Computed values

Calculations on H interstitial in 4:1:1 (In:Sn:Zn) amorphous In-Sn-Zn oxide (charge: -1, H–In bonds: 1.90 Å and 1.92 Å, nearest O to H: 2.75 Å) with r²SCAN (remark: a learned potential made the glass; this method's wavenumbers just missed their lab check) yield a highest harmonic wavenumber of H of 1526 cm-1 and a Bader charge of H of -0.45 e.
Calculations on H interstitial in 3:1:2 (In:Si:Zn) amorphous In-Si-Zn oxide (-1 charge state, H–In bond length 1.73 Å, shortest H···O distance 2.48 Å) with r²SCAN (remark: a learned potential made the glass; this method's wavenumbers just missed their lab check) yield a highest harmonic wavenumber of H of 1771 cm-1 and a Bader charge of H of -0.37 e.
With r²SCAN, we obtain for H_O in a-InZnO (In:Zn = 1:5) (charge: +1, H–Zn bonds: 1.62 Å and 1.71 Å, nearest O to H: 2.42 Å) (remark: a learned potential made the glass; this method's wavenumbers just missed their lab check) a highest harmonic wavenumber of H of 1661 cm-1 and a Bader charge of H of -0.42 e.
Calculations on one H substituting for O in amorphous In-Al-Zn oxide (In:Al:Zn = 3:1:2) (-1 charge state, H–In bond length 1.72 Å, shortest H···O distance 2.76 Å) with r²SCAN (remark: a learned potential made the glass; this method's wavenumbers just missed their lab check) yield a highest harmonic wavenumber of H of 1780 cm-1 and a Bader charge of H of -0.34 e.